With DFT-r2SCAN, we obtain for TaW3S8 in Pmm2 (-3% biaxial strain in the (010) plane) a theoretical electronic band gap of 0.0 eV. Calculations on B2 CoAl in Pm-3m (+4.5% uniaxial strain along [111], other dimensions held) with DFT-r2SCAN yield a density of states within about 0.2 eV of the Fermi energy of 0.407 states/eV per atom and a Fermi-surface average of v$_{F}$ of 3.155 10⁵ m/s.